Simulation summary

Crystal	System	Theory	Remark	Result
normal-density amorphous SiO$_{2}$ generated by bond switching	one Kr atom, one amorphous cell, at its Si10O10 ring bottleneck, nearest atom 2.59 Å from the center in the gas-free matrix, minimum penetrant–matrix distance Kr–O 2.85 Å	transition-state theory on r²SCAN+rVV10	this method missed its lab check on average over such films; the glass is a bond-switching model; uncertain by an order of magnitude or more; this model of silica is too open, and so too permeable	log10 of the permeability in mol/(m s Pa) (that cell's, dilute gas, 25 °C) -25.9; log10 of the permeability in mol/(m s Pa) (that cell's, dilute gas, 200 °C) -21.6; log10 of the permeability in mol/(m s Pa) (that cell's, dilute gas, 400 °C) -19.4; log10 of the permeability in mol/(m s Pa) (that cell's, dilute gas, 900 °C) -17.1
amorphous-phase HfSiO$_{4}$	one H2 molecule, at the bottleneck of one simulation cell, within a ring of 2 Hf, 4 Si and 6 O, centered 1.89 Å from the nearest atom of the unperturbed glass, shortest contact H···O 2.26 Å	transition-state theory on r²SCAN+rVV10	not checked against measurements; a learned potential made the glass; uncertain by an order of magnitude or more; a real film may be far more permeable	log10 of the permeability in mol/(m s Pa) (that cell's, dilute gas, 25 °C) -27.1; log10 of the permeability in mol/(m s Pa) (that cell's, dilute gas, 200 °C) -22.0; log10 of the permeability in mol/(m s Pa) (that cell's, dilute gas, 400 °C) -19.4; log10 of the permeability in mol/(m s Pa) (that cell's, dilute gas, 900 °C) -16.7
amorphous Si$_{36}$O$_{75}$H$_{6}$ cell representing SiO$_{2}$ with one OH per six silicon atoms	one NH3 molecule	transition-state theory on r²SCAN+rVV10	not checked against measurements; the glass is a bond-switching model; uncertain by an order of magnitude or more; a real film may be far more permeable; in some cells what the saddle joins is unconfirmed, or the barrier is only a lower bound for its path, or a lower path may be missing, or one of the path's saddles is unconfirmed, so the barrier may be too low	log10 of the permeability in mol/(m s Pa) (dilute gas, 200 °C, median over 5 cells) -20.0; log10 of the permeability in mol/(m s Pa) (dilute gas, 400 °C, median over 5 cells) -18.8
borophosphosilicate glass with three B and two P to 14 Si (modelled as Si28B6P4O75)	one NH3 molecule, at one cell's bottleneck, in a ring of 5 Si, 1 B, 1 P and 7 O atoms, centred 2.14 Å from the nearest atom of the undisturbed glass, closest contact H to O 2.12 Å	transition-state theory on r²SCAN+rVV10	not checked against measurements; the glass is a bond-switching model; may hold only below about 10^-1 Pa; a lower path may be missing; uncertain by an order of magnitude or more; a real film may be far more permeable	log10 of the permeability in mol/(m s Pa) (that cell's, dilute gas, 25 °C) -22.3
non-crystalline silicon oxycarbide containing 9 atom % C but no H (simulation cell Si$_{42}$C$_{10}$O$_{64}$)	one CO molecule, within a ring of 6 Si, 1 C and 5 O at a single cell's bottleneck, centred 1.78 Å from the nearest atom of the undeformed glass, tightest contact 2.30 Å from C to O	transition-state theory on r²SCAN+rVV10	not checked against measurements; the glass is a bond-switching model; for the intact gas, which may also react with the glass; uncertain by an order of magnitude or more; a real film may be far more permeable	log10 of the permeability in mol/(m s Pa) (that cell's, dilute gas, 25 °C) -59.4; log10 of the permeability in mol/(m s Pa) (that cell's, dilute gas, 200 °C) -43.4; log10 of the permeability in mol/(m s Pa) (that cell's, dilute gas, 400 °C) -35.3; log10 of the permeability in mol/(m s Pa) (that cell's, dilute gas, 900 °C) -26.9
Si$_{40}$O$_{40}$N$_{18}$C$_{10}$H$_{14}$ model of amorphous SiOCN with 11 at.% hydrogen	one CO molecule, at one cell's bottleneck, in a ring of 11 Si, 1 C, 3 N and 7 O atoms, centred 2.24 Å from the nearest atom of the undisturbed glass, closest contact C to H 2.34 Å	transition-state theory on r²SCAN+rVV10	not checked against measurements; the glass is a bond-switching model; for the intact gas, which may also react with the glass; uncertain by an order of magnitude or more; a real film may be far more permeable	log10 of the permeability in mol/(m s Pa) (that cell's, dilute gas, 25 °C) -17.7; log10 of the permeability in mol/(m s Pa) (that cell's, dilute gas, 200 °C) -16.8; log10 of the permeability in mol/(m s Pa) (that cell's, dilute gas, 400 °C) -16.2
amorphous-phase ZrO$_{2}$	one N2 molecule, one amorphous cell, at its Zr4O4 ring bottleneck, nearest atom 1.52 Å from the center in the gas-free matrix, minimum penetrant–matrix distance N–O 2.05 Å	transition-state theory on r²SCAN+rVV10	not checked against measurements; a learned potential made the glass; for the intact gas, which may also react with the glass; a lower path may be missing; uncertain by an order of magnitude or more; a real film may be far more permeable	log10 of the permeability in mol/(m s Pa) (that cell's, dilute gas, 25 °C) -97.3; log10 of the permeability in mol/(m s Pa) (that cell's, dilute gas, 200 °C) -67.3; log10 of the permeability in mol/(m s Pa) (that cell's, dilute gas, 400 °C) -52.1
fluorinated silicate glass (SiOF) containing 7 at.% F (Si$_{36}$F$_{8}$O$_{68}$ cell)	one H2O molecule, one amorphous cell, at its Si11O11 ring bottleneck, nearest atom 1.96 Å from the center in the gas-free matrix, minimum penetrant–matrix distance H–O 2.30 Å	transition-state theory on r²SCAN+rVV10	not checked against measurements; the glass is a bond-switching model; may hold only below about 10^4 Pa; uncertain by an order of magnitude or more; a real film may be far more permeable	log10 of the permeability in mol/(m s Pa) (that cell's, dilute gas, 25 °C) -14.8